Simulation summary

According to r²SCAN, AgCu7O4 (space group C2/m) has a ⟨dNN⟩ (Ag site, 2-fold coordination) of 2.172 angstrom.